Computed values

S solute diffusion along the fcc-Rh Σ7 (321)/[-111] symmetric tilt GB by RPBE (remark: the same calculation in r2SCAN missed its lab check) → relative energy of substitutional S, referenced to the most stable S state there 0.00 eV, energy difference between the substitutional S–vacancy pair on Rh sites and the most stable state of S there 0.64 eV, interstitial or interstitialcy S defect energy, with the most stable S state there as zero 0.10 eV